DFT results

Calculations on magnesium sulfate in No. 62 with DFT-r2SCAN yield a modulus of rigidity of 50 GPa and a modulus of elasticity in tension of 122 GPa.

With DFT-r2SCAN, we obtain for NbIrSi<sub>2</sub> in No. 55 a modulus of rigidity of 106 GPa and a modulus of elasticity in tension of 275 GPa.